DFT results

With r2SCAN, we obtain for CaNiGe (space group Pnma) an incompressibility of 82 GPa.

Calculations on Sc16Co24Ir7Ag (space group C2/m) with r2SCAN yield an incompressibility of 153 GPa.

Calculations on CuCd$_{3}$AlTe$_{5}$ (space group No. 20) with r2SCAN+rVV10 yield an incompressibility of 48 GPa.

With r2SCAN+rVV10, we obtain for La$_{2}$SnS$_{5}$ (space group No. 55) an incompressibility of 82 GPa.

Calculations on Ti$_{3}$Nb$_{2}$MoB$_{4}$ (space group No. 10) with r2SCAN yield an incompressibility of 228 GPa.

Calculations on In$_{2}$AsSe (space group No. 123) with PBEsol yield an incompressibility of 68 GPa.

Calculations on Fe$_{2}$O$_{2}$(TeO$_{3}$) (space group No. 14) with r2SCAN+U yield an incompressibility of 102 GPa.

Calculations on SbB$_{15}$Se$_{16}$ (space group No. 8) with r2SCAN+D4 yield an incompressibility of 38 GPa.

Calculations on Y5Si4 (space group P21/c) with r2SCAN yield an incompressibility of 76 GPa.

Calculations on CuZr$_{4}$Te$_{8}$ (space group No. 216) with r2SCAN yield an incompressibility of 45 GPa.

With r2SCAN+rVV10, we obtain for BaAgBi (space group No. 194) an incompressibility of 41 GPa.

Calculations on Cs$_{2}$ZnTe$_{2}$ (space group No. 72) with r2SCAN+rVV10 yield an incompressibility of 18 GPa.

Calculations on Sc$_{4}$As$_{3}$S (space group No. 166) with r2SCAN+rVV10 yield an incompressibility of 96 GPa.

Calculations on Bi$_{2}$AsS$_{2}$ (space group No. 12) with r2SCAN+D4 yield an incompressibility of 36 GPa.

With r2SCAN, we obtain for Dion–Jacobson layered perovskite RbCa$_{2}$Ta$_{3}$O$_{10}$ an incompressibility of 103 GPa.

Calculations on Bi$_{24}$V$_{2}$O$_{41}$ (space group No. 16) with r2SCAN yield an incompressibility of 56 GPa.

Calculations on Hf$_{4}$Co$_{7}$Ge$_{6}$ (space group No. 229) with r2SCAN yield an incompressibility of 175 GPa.

Calculations on Zr$_{7}$Pd$_{16}$InGa$_{8}$ (space group No. 225) with PBEsol yield an incompressibility of 162 GPa.

With PBEsol, we obtain for Ti$_{7}$Nb$_{8}$C$_{16}$Bi (space group No. 2) an incompressibility of 270 GPa.

Calculations on ZrMoAl (space group Cmcm) with r2SCAN yield an incompressibility of 152 GPa.

With r2SCAN, we obtain for GdThTe$_{6}$ (space group No. 38) an incompressibility of 35 GPa.

Calculations on Ni7InS16 (space group R-3) with r2SCAN yield an incompressibility of 90 GPa.

With r2SCAN, we obtain for Ca2AgSi2 (space group C2/m) an incompressibility of 59 GPa.

Calculations on LuPdGa$_{2}$ (space group No. 63) with r2SCAN+rVV10 yield an incompressibility of 118 GPa.

Calculations on Ga4As3N (space group P-43m) with r2SCAN+rVV10 yield an incompressibility of 91 GPa.

With r2SCAN+rVV10, we obtain for Gd$_{3}$GaO (space group No. 221) an incompressibility of 89 GPa.

With r2SCAN+rVV10, we obtain for Cd$_{11}$Zn$_{4}$NbTe$_{16}$ (space group No. 42) an incompressibility of 44 GPa.

Calculations on InAsTe$_{3}$ (space group No. 11) with r2SCAN+rVV10 yield an incompressibility of 32 GPa.

Calculations on ThNiSi (space group No. 109) with r2SCAN yield an incompressibility of 128 GPa.

Calculations on Ta3C (space group R-3m) with PBEsol yield an incompressibility of 245 GPa.

Calculations on Ba4Bi2O (space group I4/mmm) with r2SCAN+rVV10 yield an incompressibility of 37 GPa.

Calculations on KBaPO$_{4}$ (space group No. 62) with r2SCAN yield an incompressibility of 61 GPa.